Computed values

Compound	Space group	System	Functional	Result
orthorhombic sodium tin bromide	Cmc2_1, orthorhombic	-	r2SCAN+rVV10	lowest zone-center optical phonon frequency (negative if imaginary) 30.08 1/cm
trigonal Pt3Se4Te2	P3m1, trigonal	-	rVV10	lowest zone-center optical phonon frequency (negative if imaginary) 28.95 1/cm
monoclinic Ga2CuLiSe2S2	C2, monoclinic	-2.4% biaxial strain in the (010) plane	hybrid DFT (HSE06)	lowest zone-center optical phonon frequency (negative if imaginary) 74.65 1/cm
orthorhombic Ga3Rh6Zr2Hf	Immm, orthorhombic	-	DFT (r2SCAN)	lowest zone-center optical phonon frequency (negative if imaginary) 100.0 1/cm
rhombohedral LaOH	R-3m, rhombohedral	-	r2SCAN+D3(BJ)	lowest zone-center optical phonon frequency (negative if imaginary) 98.94 1/cm; mean clamped-ion dielectric constant 4.391; static refractive index n(0) averaged over directions 2.095; birefringence Δn (ne − no) -0.026
rhombohedral HfCaSb2	R3m, rhombohedral	on the lattice of CaTiSb2	DFT (r2SCAN)	lowest zone-center optical phonon frequency (negative if imaginary) 115.9 1/cm
cubic BiSnCu4	F-43m, cubic	-	WC	lowest zone-center optical phonon frequency (negative if imaginary) 90.60 1/cm
chalcopyrite-type zinc tin antimonide	-	+3.6% biaxial strain in the (001) plane, other dimensions held	DFT (PBEsol)	lowest zone-center optical phonon frequency (negative if imaginary) 49.36 1/cm
rhombohedral ZnCd2BeTe4	R3m, rhombohedral	-	DFT (PBEsol)	lowest zone-center optical phonon frequency (negative if imaginary) 24.42 1/cm
hexagonal Ca3Na3AsSb2	P-62m, hexagonal	-	DFT (PBEsol)	lowest zone-center optical phonon frequency (negative if imaginary) 74.59 1/cm
AlGa2PSb2	I-4m2	-	SevenNet-l3i5 (machine-learned potential)	lowest zone-center optical phonon frequency (negative if imaginary) 68.49 1/cm
Ta2Mn3Si	R-3m	-	SevenNet-l3i5 (machine-learned potential)	lowest zone-center optical phonon frequency (negative if imaginary) 107.4 1/cm
rhombohedral SnAu2Sb	R-3m, rhombohedral	+1.5% biaxial strain in the (11-20) plane	hybrid DFT (HSE06)	lowest zone-center optical phonon frequency (negative if imaginary) 65.50 1/cm
tetragonal InZnScLu	I4/mmm, tetragonal	-	DFT (PBEsol)	lowest zone-center optical phonon frequency (negative if imaginary) 72.35 1/cm
rhombohedral AuCNS	R3m, rhombohedral	-	PET-MAD-S 1.6 (machine-learned potential)	lowest zone-center optical phonon frequency (negative if imaginary) -63.84 1/cm
MgHg2Zn3Te6	P3m1	-	PET-OMAD-S+D3(BJ) (machine-learned potential)	lowest zone-center optical phonon frequency (negative if imaginary) 12.56 1/cm
monoclinic SnCdAsSb	Cc, monoclinic	-	SevenNet-0 (machine-learned potential)	lowest zone-center optical phonon frequency (negative if imaginary) 39.02 1/cm
tetragonal ZnCdO2	I-42d, tetragonal	-	DFT (r2SCAN)	lowest zone-center optical phonon frequency (negative if imaginary) 90.07 1/cm; lattice thermal conductivity at 300 K, averaged over x, y and z 11.06 W/(m K); basal-plane (⊥ c) lattice thermal conductivity at T = 300 K 11.29 W/(m K); c-axis lattice thermal conductivity at 300 K 10.59 W/(m K); average κL at 300 K (isotopically pure) 11.50 W/(m K)
trigonal In2Ti6O	P-3m1, trigonal	-	hybrid DFT (HSE06)	lowest zone-center optical phonon frequency (negative if imaginary) 113.4 1/cm
tetragonal Ca2BaPAs	P4mm, tetragonal	-	DFT (PBEsol)	lowest zone-center optical phonon frequency (negative if imaginary) 36.12 1/cm; mean clamped-ion dielectric constant 6.602; static refractive index n(0) averaged over directions 2.570
powellite (calcium molybdate)	-	+3% uniaxial strain along [110], other dimensions held	PET-OMAD-S (machine-learned potential)	lowest zone-center optical phonon frequency (negative if imaginary) 107.6 1/cm
tetragonal AgIr2Cd3	P4/mmm, tetragonal	-	DFT (LDA)	lowest zone-center optical phonon frequency (negative if imaginary) 82.64 1/cm
tetragonal W3Hf2Ta	P4/mmm, tetragonal	-	PET-OMat-S (machine-learned potential)	lowest zone-center optical phonon frequency (negative if imaginary) 58.73 1/cm
wurtzite ZnTe	P63mc	+3% biaxial strain in the (11-20) plane	DFT (PBEsol)	lowest zone-center optical phonon frequency (negative if imaginary) 42.48 1/cm